{"compound": "TiAg₅", "space_group": "P4/mmm, no. 123", "method": "HSE06", "remark": "doubtful: a missing or small moment may come from starting with too little spin, or none", "density of states N(E) averaged over approximately EF ± 0.2 eV [states/eV per atom]": 0.503}